First-principles data

the reaction HCN* → CH* + N* on Sc/Si-terminated ScSi(010) (axes c < a < b) | harmonic transition-state theory on optB88-vdW//rev-vdW-DF2 (remark: the same calculation in rev-vdW-DF2 missed its lab check on barriers) | log10(kf/s⁻¹) at 200 °C: 3.5 | log10(kf/s⁻¹) at 300 °C: 5.1 | log10(kf/s⁻¹) at 400 °C: 6.3 | log10 of the reaction probability per gas-surface collision at 300 °C: 0.0
hydroxylated alpha-Al2O3 (0001) surface with 15.3 bridging OH groups per square nanometre, reaction O-H* + (O)2HfCl2* → (O)3HfCl* + HCl (later ligand exchange; following O-H* + HfCl4 → O-HfCl3* + HCl and then O-H* + O-HfCl3* → (O)2HfCl2* + HCl; the grafted Hf is bonded to two O and one OH of the surface), 1.37 nm² cell | r2SCAN+rVV10 (remark: this method missed its lab check on barriers; a lower path may exist; may be largely strain; the path ends above the lowest product, and the step's own rise may be far lower; the saddle may be that of another motion) | energetic span δE, max(Ej − Ei) with state j after state i, desorption included: 2.42 eV
atomic Al on Pt(111) | optB88-vdW//rev-vdW-DF2 (remark: the same calculation in rev-vdW-DF2 missed its lab check) | ΔE_form vs. Al(s): -1.70 eV
hydroxylated m-ZrO2(-111) at a bridging OH coverage of 4.5 nm⁻², F atom (bonded to Zr of the surface; accepting an H bond from O; one of 2 alike) of reacted ClF3 (split into ClF (on O) and 2 × F (on Zr)), coverage 0.75 per nm² | PBEsol ΔSCF on r2SCAN+rVV10 geometries (remark: not checked against measurements; other products may be lower) | core-level F 1s binding-energy shift relative to F bonded to Cl in gaseous ClF3, a mean over 3 such atoms: -4.55 eV
amorphous Al2O3 on β-Ga2O3(-201), Ga atom (bonded to 5 O at 1.84 to 2.07 Å; 2.3 Å from the defect's centre; 6.9 Å into the β-Ga2O3 from the other interface) at an O vacancy (charge +2; 6.0 Å into the β-Ga2O3 from the interface) in a stack | HSE06 ΔSCF (remark: atoms' shifts narrowly missed their lab check; one small model of the interface; the glass has partly ordered) | Ga 2p core-level shift relative to the same atom in the defect-free structure: 0.91 eV
cristobalite-like germanium diselenide in I-42d, tetragonal, W at the Ge position (W_Ge), with the pure elements as reservoirs | HSE06 hybrid DFT (remark: a hybrid suits this metal reservoir poorly; not checked against measurements) | defect formation energy at the valence band maximum (q = +2): 0.34 eV
amorphous In-Zn-O with In:Zn = 1:1, O atom (bonded to 4 In; 2.91 Å from the defect) at an O vacancy holding one H (charge +1; as H on metal; the missing O was bonded to 2 In and 2 Zn; nearest metals Zn at 1.9 Å, In at 2.1 Å, Zn at 2.6 Å, In at 3.0 Å and In at 3.6 Å) | r2SCAN meta-GGA (remark: not checked against measurements; a learned potential made the glass; without the cell's charged background, about 0.2 eV higher per unit of positive charge; with the core hole its sign may differ) | initial-state O 1s binding energy relative to the average for oxygen in the defect-free film: -0.20 eV | initial-state O 1s core-level shift (CLS) from the same atom's binding energy in the pristine structure: -0.02 eV
gallium(III) nitride (GaN), B at the Ga position complexed with a F interstitial defect (B_Ga–F_i), charge 0, spin 1/2, about Cs symmetry, nucleus: Ga with 4 N at 1.90 to 1.94 Å, 1.9 Å from the atom with the most spin, mean of 2 alike | HSE06 hybrid DFT (remark: the isotropic part lacks core polarization) | ⁶⁹Ga isotropic hyperfine coupling: -60.2 MHz | dipolar hyperfine coupling T(⁶⁹Ga) (A∥ = A_iso + 2T): 1.01 MHz
amorphous In-Zn oxide (In:Zn = 5:1), O atom (bonded to 3 In; 3.68 Å from the defect) at interstitial H (charge -1; as H on metal; nearest metals In at 1.9 Å, In at 1.9 Å, In at 2.3 Å, In at 3.0 Å and Zn at 3.6 Å) | LAK on r2SCAN geometries (remark: such values missed their lab check; a learned potential made the glass; usually not the lowest form at this charge) | ¹⁷O NMR quadrupolar coupling parameter C_Q: 5.62 MHz
zinc-blende GaAs in F-43m, C on As's site next to Si on Ga's site, charge 0, atom: Si with 1 C at 1.90 Å and 3 As at 2.45 Å, part of the defect | PBEsol ΔSCF on r2SCAN geometries (remark: such values missed their lab check; one k-point can split like atoms by about 0.3 eV; the frozen core may make Si's shifts 10 to 20% too large; less sure, as charge may have moved towards the hole) | Si 2p core-level binding energy shift relative to substitutional Si on the Ga site in charge state +1: -0.18 eV
gas-phase reaction SiHFI2 + HF → SiF2I2 + H2 | CCSD(T)//ωB97X-D3(BJ) (remark: the same calculation in ωB97M-V missed its lab check on activation energies; its basis overbinds saddles with such heavy atoms, so the barrier is probably too low) | H(TS) − H(separated reactants) at 298 K on the singlet (S = 0) surface: 143.1 kJ mol⁻¹
α-Ga2O3:Ta (R-3c) with 1.56% of Ga replaced by Ta (6.5 × 10^20 cm^-3), periodic array of neutral dopants, at the undoped r2SCAN lattice, site symmetry 1, no spin-orbit coupling | TASK on r2SCAN geometries (remark: not checked against measurements; another form is close in energy, and other methods may prefer it; dopant states pin the Fermi level, so the carrier count is an estimate) | average position of the lowest minority-spin Ta d state in the conduction band above E_VBM: 6.21 eV | lowest minority-spin conduction-band Ta d level, bottom relative to E_VBM: 6.02 eV | top of the lowest Ta d level for minority spin inside the conduction band, VBM-referenced: 6.34 eV | fractional occupation of the lowest minority-spin Ta d level in the CB: 0.0 % | Ta weight of the lowest minority-spin Ta d level in the conduction band: 69 %
diamond (carbon), N substitutional complexed with a N substitutional (N_C–N_C), charge +1, spin 1/2, about D3d symmetry | PBEsol on HSE06 geometries | total net spin on carbon atoms: 0.21 electrons | total net spin on nitrogen atoms: 0.79 electrons
reconstructed m-HfO2(001) (initially bare) with 0.9 per nm² of O→2 Br substitutions, recoil ejection of Hf from the surface, kick along the outward normal to the Hf atom, which has 5 Hf-O and 1 Hf-Br bonds to the surface and lies 1.92 Å below the highest atom, 1.06 nm² cell at 0 K | RPBE on r2SCAN geometries (remark: not checked against measurements) | vertical dissociation energy for removing a neutral hafnium atom at fixed geometry: 21.34 eV
vacuum-separated ZrO2 (101) slab containing 6 cation planes and constructed from the tetragonal structure (space group P42/nmc), indexed on a 3.6 × 3.6 × 5.2 Å cell, bare, doped with 1 Y for Zr and 1 interstitial H per 45 Å² cell, dopants in the second cation layer | r2SCAN+rVV10 (remark: this method missed its lab check; the doped film is only metastable with the dopants in the middle) | ΔE_seg of Y from the middle of the slab (favorable if < 0): -0.282 eV per Y
a-InGaZnO (In:Ga:Zn = 5:1:3), O atom (bonded to 4 In; 3.54 Å from the defect) at an O vacancy holding one H (charge -1; as H on metal; the missing O was bonded to 2 In and 2 Zn; nearest metals In at 1.6 Å, In at 2.0 Å, Zn at 2.1 Å, Zn at 3.2 Å and Zn at 3.5 Å) | r2SCAN meta-GGA (remark: such values missed their lab check; a learned potential made the glass; metals trap two of the electrons, and in HSE06 such forms are almost never as stable as charge +1; the sign means little, as η is near 1) | ¹⁷O NMR quadrupolar coupling parameter C_Q: -2.61 MHz | quadrupolar asymmetry parameter ηQ: 0.95
gas-phase reaction W(CH3)6 + N2H4 → W(NH2NH)(CH3)5 + CH4 | ωB97M-V//ωB97X-D3(BJ) (remark: this method missed its lab check on transition metals' reaction enthalpies) | ΔrH(298 K): -131.3 kJ mol⁻¹ | reaction Gibbs energy ΔrG at 100 °C and 1 bar: -117.8 kJ mol⁻¹ | reaction Gibbs energy ΔrG at 200 °C and 1 bar: -114.5 kJ mol⁻¹ | reaction Gibbs energy ΔrG at 300 °C and 1 bar: -111.3 kJ mol⁻¹ | reaction Gibbs energy ΔrG at 400 °C and 1 bar: -108.1 kJ mol⁻¹
the gas-phase ligand exchange In(CH3)3 + Si(CH3)3(N(CH3)2) → In(N(CH3)2)(CH3)2 + Si(CH3)4 | r2SCAN-D4//ωB97X-D3(BJ) (remark: not checked against measurements) | ΔrH(298 K): 5.7 kJ mol⁻¹
hydroxylated α-cristobalite SiO2(101) (single silanols, 4.9 OH/nm²), band of the bend of SeH bonded to Hf (mixed with the torsion of OH bonded to Si; one mode per cell) at the reacting site after the step O-HfCl3* + H2Se → O-HfCl2(SeH)* + HCl (earlier: HfCl4 binds at O-H and loses Cl as HCl), 1.6 nm² cell | r2SCAN+rVV10 (remark: the product may have lower forms; less sure, as it couples to atoms that were held) | share of the assigned vibration in the band: 66 %
beta-gallia, S at the O position complexed with a Ga-site vacancy (S_O–V_Ga), on the Ga site with 4 O neighbours at a mean 1.84 Å and the O site with 3 Ga neighbours at a mean 1.87 Å, net spin 1 μB at charge +2 and 0 μB at charge +1, in a metastable form at charge +1 | r2SCAN meta-GGA (remark: it has rearranged away from the named sites; one charge is never the lowest (negative U); the same atoms are lower as another defect; such values missed their lab check) | Franck–Condon energy EFC in final charge state +2, from the ground-state geometry of initial charge state +1: 1.43 eV | Huang-Rhys parameter for charge state +2, from the relaxed geometry of charge state +1: 54 | effective phonon energy ħΩ in charge state +2, along the +2/+1 configuration coordinate: 23 meV | effective phonon energy ħΩ in charge state +1, along the +2/+1 configuration coordinate: 27 meV
substitutional Mg on the Si site 0.5 Å below the Si/Ti-terminated C54-TiSi2(131) surface, axes a < b < c | rev-vdW-DF2 (remark: this method missed its lab check on pure metals) | substitution energy E_sub (Mg on the Si site, elemental solid reference states): 0.42 eV | segregation energy ΔE_seg referenced to a like site 4.6 Å beneath the surface (negative values favour this site): -1.10 eV
amorphous In-Ga oxide (In:Ga = 1:2), In atom (bonded to 6 O at 2.08 to 2.39 Å), defect-free, quenched sample 3 | LAK on r2SCAN geometries (remark: such values missed their lab check, which had only other elements; a learned potential made the glass) | indium-115 quadrupolar coupling C_Q: -119 MHz
Zr in place of one Si atom in the top plane of the Ni/Si-terminated NiSi(010) surface, axes b < a < c | r2SCAN+rVV10 on rescaled rev-vdW-DF2 geometries (remark: the same calculation in rev-vdW-DF2 missed its lab check on pure metals) | substitution energy E_sub (Zr on the Si site, elemental solid reference states): -0.49 eV | segregation energy ΔE_seg referenced to a like site 5.0 Å beneath the surface (negative values favour this site): -1.48 eV
the reaction Si3H8* → SiH3SiH2SiH2* + H* on Si-terminated NiSi2(111) precovered with 5.2 CH2CHCH2 per nm², 1.15 nm² cell | harmonic transition-state theory on optB88-vdW//rev-vdW-DF2 (remark: the same calculation in rev-vdW-DF2 missed its lab check on clean surfaces' barriers; the surface itself rearranges; the layer has a lower arrangement that the search missed; the search may have missed a lower arrangement of the layer; the barrier may be too low, as DFT didn't follow the whole path) | log10(kf/s⁻¹) at 200 °C: -9.8 | log10(kf/s⁻¹) at 300 °C: -6.0 | log10(kf/s⁻¹) at 400 °C: -3.3 | base-10 logarithm of the per-site reverse rate constant in s⁻¹ at 300 °C and unit coverages: -4.9
N on Te's site beside N on Te's site in the same plane in free-standing monolayer 2H-MoTe2 | r2SCAN+rVV10 (remark: not checked against measurements) | pair binding energy (positive = bound) for neutral pair from neutral constituents: 0.18 eV
Si_3≡Si• + S near the HfO2/Si(001) interface, 0.6 Å into the Si from interface 1, the upper (001) face of Si against HfO2 | r2SCAN meta-GGA (remark: one site in one model; the site was built around H, so may be tight; a lower structure may be missing; the passivant also bonds to other atoms; the defect moves or rebonds away from this site; not checked against measurements) | passivation reaction energy (negative if exothermic) exchanging atoms with orthorhombic S8 (Fermi level at mid-gap of Si): -1.21 eV | passivation energy ΔE_pass with H2S as precursor and H2 as by-product (negative = exothermic), EF at midgap of Si: -0.93 eV
Co in the symmetric tilt Σ3(112)/[1-10] GB of fcc Ir, most stable site, one solute atom per 0.72 nm² | r2SCAN meta-GGA | nearest Ir neighbor distance of the Co solute: 2.67 Å | Co solute charge from Bader analysis: 0.60 e | Hirshfeld spin moment of the Co solute: 1.95 μ_B | Co solute Voronoi volume: 13.9 Å^3
CF2* → CF* + F* on Mo(110) | r2SCAN+rVV10//rev-vdW-DF2 (remark: not checked against measurements) | ΔrE for separately adsorbed species: -2.53 eV
a-InGaZnO (In:Ga:Zn = 1:2:1), Zn atom (bonded to 5 O; 2.29 Å from the defect) at interstitial H (charge -1; as H on metal; nearest metals Ga at 1.5 Å, Zn at 2.3 Å, Ga at 3.1 Å, Ga at 3.2 Å and Ga at 3.2 Å) | r2SCAN meta-GGA (remark: such values missed their lab check; a learned potential made the glass; usually not the lowest form at this charge; the sign means little, as η is near 1) | ⁶⁷Zn NMR quadrupolar coupling parameter C_Q: 16.6 MHz | quadrupolar asymmetry parameter ηQ: 0.96
a-InGaZnO (In:Ga:Zn = 2:1:3), O atom (neighbours Zn at 1.93 Å (which has 4 O), Zn at 1.96 Å (4 O), Zn at 2.00 Å (4 O), In at 2.29 Å (5 O); 2.48 Å from the defect) at an O vacancy (charge +2; the missing O was bonded to 1 In, 1 Ga and 2 Zn; nearest metals Zn at 2.1 Å, Zn at 2.1 Å, In at 2.4 Å, Ga at 2.6 Å and In at 3.0 Å), 1 eV broadening, energy scale calibrated to ZnO's measured peak | r2SCAN with a full core hole (remark: such values missed their lab check; a learned potential made the glass) | photon energy at which the O K-edge absorption cross section first reaches 0.25 Mb: 531.91 eV | centre of gravity of the oxygen K-edge X-ray absorption spectrum over 528–548 eV: 538.66 eV | energy of the 1st of 2 peaks in the oxygen K-edge X-ray absorption spectrum: 535.4 eV | position of the 2nd of 2 oxygen K-edge absorption peaks: 540.6 eV
the reaction NH3* + F* → NH2* + HF* on Al/Ru-terminated RuAl(110) | r2SCAN+rVV10//rev-vdW-DF2 (remark: the same calculation in rev-vdW-DF2 missed its lab check; the slab's lower magnetic state isn't used) | activation energy relative to the separately adsorbed reactants: 1.27 eV
Al1 Sc1 in Pm-3m, cubic, unsupported nanowire of diameter 1.01 nm with its axis along [110], made, 20 atoms per repeat, as Al10Sc10 | PBEsol on rescaled r2SCAN geometries (remark: not checked against measurements) | formation energy per atom relative to the parent bulk crystal at 0 K: 0.782 eV/atom | excess energy per unit nominal surface area at 0 K: 1.68 J m-2